Calculated properties

formula & symmetry & system & theory & mean distance to the nearest neighbour [Å] & distance between the film's outermost nuclei [Å] & shortest distance between two atoms [Å] \\
\hline
Pt3Ti2Zn2 & R-3m & (0001)-oriented surface, slab thickness = 6.6 Å & DFT-r2SCAN & 2.571 & 5.121 & 2.560 \\
Ga4Ge2In3 & P-62m & (10-10)-oriented surface, slab thickness = 6.3 Å & DFT-r2SCAN & 2.761 & 5.161 & 2.558 \\